| crystal | case | method | remark | log10 of the uptake rate on W(110) over that on SiO2 (150 °C) | log10 of the uptake rate on W(110) over that on SiO2 (250 °C) | log10 of the uptake rate on W(110) over that on SiO2 (350 °C) |
|---|---|---|---|---|---|---|
| bare W(110) as against amorphous SiO₂ with 4.1 × 10¹⁴ OH/cm² | initial uptake of (cyclopentadienyl)tris(dimethylamido)hafnium after the inhibitor butanoic acid (100 Pa; a layer with a one-molecule gap in each cell wherever it stays), partial pressure of the precursor: 10 Pa | transition-state theory on r²SCAN+rVV10 (no better than guessing on published processes) | this method missed its lab check on sticking probabilities; first steps on ideal surfaces, not a film's selectivity; one patch of a glass that a learned potential made; the slab has a lower form; this approach missed its lab check on selectivity; uptake on SiO2 is rough; uptake on W(110) is rough | -0.8 | -2.7 | -4.0 |